formula, system, method, remark, energy of the initial state relative to the neutral passivated site alone and HCl in the gas [eV], energy of the transition state relative to the neutral passivated site alone and HCl in the gas [eV], energy of the final state relative to the neutral passivated site alone and HCl in the gas [eV], reaction energy from separated reactants to separated products [eV]
"SiO₂ on Si(001), model 3", "Si dangling bond (backed by three Si, a centre of the Pb family) near the interface, 0.9 Å into the Si from interface 1, total charge 0, reaction: Si-H + HCl → Si-Cl + H2", r²SCAN+rVV10, one path at one site in one model; not checked against measurements, 0.22, 1.09, -0.59, -0.78